Computed values

When Ca<sub>3</sub>SnSe<sub>4</sub> (space group P4/mmm, No. 123) is calculated with HSE06, the calculated least direct gap is 0.65 eV. When LiTi<sub>3</sub>O<sub>6</sub> (space group Cm, No. 8) is calculated with r²SCAN, with independent particles, the film's extinction coefficient k at 248 nm is 1.34 and the film's refractive index n at 248 nm is 2.39. When the (0001) surface of AlB<sub>2</sub> (space group P6/mmm, No. 191) is calculated with r2SCAN, the surface energy is 1.04 J/m². We ran r2SCAN on Sc<sub>4</sub>CoGe<sub>8</sub> (space group Pmm2, No. 25) and found that its mean ε2 of the transitions between bands from 800 to 2500 nm is 41.5, its mean absorption of a small sphere in water from 700 to 1350 nm is 5.8 μm² per μm³ and its mean absorption of a small sphere in water from 400 to 700 nm is 12.9 μm² per μm³. We ran r2SCAN on YRu<sub>2</sub> (space group P6<sub>3</sub>/mmc, No. 194) and found that its density is 9.14 g/cm³, its energy above competing phases is -125 meV/atom, its cohesive energy is 5.88 eV/atom and its states at Fermi level is 1.03 per eV per atom. When Ba<sub>5</sub>Ag<sub>2</sub>Bi (space group I4/mcm, No. 140) is calculated with r2SCAN (remark: the magnetic order is undecided), the largest atomic moment is 0.04 μB, the magnetisation is 0.01 T and the size of the spin polarisation at Fermi level is 5 %. When Sc<sub>4</sub>BS<sub>3</sub> (space group Cmmm, No. 65) is calculated with r2SCAN, the volume is 17.2 Å³ per atom. We ran r²SCAN+rVV10 on the (103) surface of SbAsS<sub>3</sub> (space group Pnma, No. 62) and found that its surface energy is 0.24 J/m². When Lu<sub>2</sub>ZrO<sub>5</sub> (space group Cmcm, No. 63) is calculated with r2SCAN, the lattice thermal conductivity in r2SCAN at 300 K in the best direction is 13.90 W/(m K). We ran r2SCAN on the (111) surface of double perovskite NiMnSc<sub>2</sub>O<sub>6</sub> and found that its ionization potential is 5.99 eV. We ran r2SCAN on Lu2SiI2 (space group R-3m) and found that its electrons' distance to the next band at their edge is 2.80 eV, its holes' least distance to the next band, among the states near their edge is 0.00 eV, its hole mass in the lightest direction is 0.55 mₑ, its hole mass in the heaviest direction is 28.08 mₑ, its distance from the holes' edge to the other spin's is 0.00 eV and its holes' distance to the next band at their edge is 0.00 eV. When Sc<sub>2</sub>TiN<sub>2</sub> (space group Immm, No. 71) is calculated with phonons alone in PBEsol, at 300 K, the mean free path of electrons at 300 K is 5.4 nm. We ran r²SCAN+rVV10 on InSbTe3 (space group P2/m) and found that its bulk modulus is 31 GPa. When Cu<sub>2</sub>AlBS<sub>4</sub> (space group I-4, No. 82) is calculated with r²SCAN+rVV10, the density is 3.81 g/cm³, the energy above competing phases is 12 meV/atom and the cohesive energy is 4.52 eV/atom. When ZnNiO<sub>2</sub> (space group R-3m, No. 166) is calculated with r²SCAN+U, the bulk modulus is 202 GPa. When rock-salt CdS is calculated with strained cells' stresses (r²SCAN+rVV10), the longitudinal modulus, as AMSET was given it is 140 GPa. We ran r2SCAN on Pu<sub>2</sub>AlSi<sub>2</sub> (space group P4/mbm, No. 127) and found that its calculated band gap is 0.00 eV. We ran r²SCANh on HfSnO4 (space group P2/c) and found that its static permittivity is 15.5. We ran r2SCAN on MgAl<sub>2</sub>O<sub>4</sub> spinel (space group Fd-3m, No. 227) and found that its calculated band gap is 6.20 eV. We ran r²SCAN+rVV10 on the (013) surface of Sc<sub>2</sub>Si (space group Pnma, No. 62) and found that its surface energy is 1.60 J/m². When ordered Sn<sub>0.25</sub>Ge<sub>0.25</sub>Si<sub>0.5</sub> (space group I-42d, No. 122) is calculated with HSE06, the lattice thermal conductivity in its best direction at 300 K by the Boltzmann equation in HSE06 is 59.10 W/(m K) and the rise in the lattice thermal conductivity in HSE06 at 300 K with one isotope of each element is 28.1 %. When the (112) surface of tetragonal CaTiO<sub>3</sub> is calculated with r2SCAN, the surface energy is 1.19 J/m². We ran r²SCAN+rVV10 on the (100) surface of RhSbAs (space group P2<sub>1</sub>/c, No. 14) and found that its work function is 4.95 eV. When ZnBeTe2 (space group I-42d) is calculated with HSEsol, the net moment is 0.00 μB per atom. When L12 TiRh<sub>3</sub> is calculated with r²SCAN, from the Fermi surface, the mean plasma frequency is 6.09 eV. We ran HSE06 on Ga<sub>2</sub>SiS (space group I-42d, No. 122) and found that its calculated band gap is 2.10 eV. When orthorhombic BaSi<sub>2</sub> (space group Pnma, No. 62) is calculated with r2SCAN, the net moment is 0.00 μB per atom. We ran r2SCAN on La<sub>5</sub>Pb<sub>3</sub>P (space group P6<sub>3</sub>/mcm, No. 193) and found that its volume is 32.9 Å³ per atom. When PtAlO<sub>4</sub> (space group Cmmm, No. 65) (temperature: 300) is calculated with Boltzmann equation in r²SCAN, the mean width of the phonons, as a share of their frequency, at 300 K by the Boltzmann equation in r2SCAN is 0.54 % and the share of the lattice thermal conductivity that is tunnelling between modes at 300 K by the Boltzmann equation in r2SCAN is 0.21 %. When NpTi<sub>2</sub>O<sub>6</sub> (space group C2/m, No. 12) is calculated with HSE06 (remark: without scattering by spins), the lattice thermal conductivity along a at 300 K by the Boltzmann equation in HSE06 is 5.04 W/(m K), the lattice thermal conductivity along b at 300 K by the Boltzmann equation in HSE06 is 8.43 W/(m K), the lattice thermal conductivity along c at 300 K by the Boltzmann equation in HSE06 is 5.21 W/(m K), the mean lattice thermal conductivity with one isotope of each element at 300 K by the Boltzmann equation in HSE06 is 6.35 W/(m K) and the lattice thermal conductivity in its best direction at 300 K by the Boltzmann equation in HSE06 is 8.43 W/(m K). When CaCd2O3 (space group Immm) is calculated with r2SCAN, the energy of formation is -1.93 eV per atom. We ran r2SCAN on CuHg2InS4 (space group I-4) (temperature: 300) and found that its share of the heat-carrying phonons' scattering that is by four-phonon collisions at 300 K by the Boltzmann equation in r2SCAN is 36.6 % and its free path beyond which half of the heat is carried at 300 K by the Boltzmann equation in r2SCAN is 22.3 nm.